CoAl₃ intermetallic in P4/mmm by PET-OMat-S (machine-learned potential) => atomic volume 14.2 A^3/atom
Ge₄PbSi₂Sn in I4̄, +1% biaxial strain in the (001) plane by PET-OMat-S (machine-learned potential) => energy difference ΔE with respect to the unstrained lattice 1.457 meV per atom, avg. in-plane stress (+ = tension) 0.875 GPa
In2SeS in P3m1, at 3 GPa by PBE+D3(BJ) => lowest zone-center optical phonon frequency (negative if imaginary) 30.78 cm^-1
Hg₃Sb (mercury antimonide) in Pmmm by r2SCAN meta-GGA => atomic volume 26.2 A^3/atom
KBiHf₂O₆ (potassium bismuth hafnium oxide) in P4/mmm by r2SCAN meta-GGA (remark: doubtful) => harmonic average of the effective mass of holes over crystal directions 1.722 mₑ
PtPdSi₂ (platinum palladium silicide) in P2₁/m, -1% biaxial strain in the (001) plane by MACE-MPA-0 (machine-learned potential) => energy difference ΔE with respect to the unstrained lattice 2.172 meV per atom, avg. in-plane stress (+ = tension) -2.357 GPa
CGeSi₂ in Pm, at 4.5 GPa by GFN1-xTB (tight binding) => D(E) averaged from about 0.2 eV below to about 0.2 eV above EF 0.060 states/eV per atom
Cu₂SnWO₆ (copper tin tungsten oxide) in R3̄ by DFT (PBEsol) => crystal density 7.997 g/cm^3, ⟨dNN⟩ 1.960 angstrom, lattice parameter a 5.213 angstrom, c-axis length 13.91 angstrom, mean Sn-site bond distance (CN = 6) 2.069 angstrom
ordered Al₀.₇₅Ga₀.₂₅Sb₀.₅As₀.₅ in Cmm2, +3.6% biaxial strain in the (001) plane by DFT (PBEsol) => calculated minimum vertical band gap 0.222 eV
wurtzite Si₀.₅Ge₀.₅ in P6₃mc, +1.2% biaxial strain in the (11-20) plane by PET-OMAD-S (machine-learned potential) => lowest zone-center optical phonon frequency (negative if imaginary) 71.59 cm^-1
ordered InP₀.₄As₀.₄Sb₀.₂ in Imm2, +1.5% biaxial strain in the (001) plane by PET-OMAD-S+D3(BJ) (machine-learned potential) => energy difference ΔE with respect to the unstrained lattice 2.488 meV per atom, avg. in-plane stress (+ = tension) 0.958 GPa
ordered W₀.₂₅Mo₀.₇₅Te₂ in Pmm2 by rev-vdW-DF2 (remark: doubtful) => average electron effective mass 0.48 mₑ